DFT results

At the r²SCAN level, complex of one oxygen vacancy and 2 fluorine atoms near the a-HfO₂/a-InGaZnO₄ interface (5.7 angstroms inside the HfO₂ (amorphous) from interface 1) (remark: one site in one model; a lower structure may be missing; not checked against measurements) shows a binding energy (positive if bound) relative to 2 separate atoms of interstitial F 5.5 Å into the amorphous HfO2 (Fermi level at mid-gap of amorphous InGaZnO4) of 1.64 eV and a binding energy (positive if bound) relative to 2 separate atoms of interstitial F 5.5 Å into the amorphous HfO2 (Fermi level at the CBM of amorphous InGaZnO4) of 1.64 eV.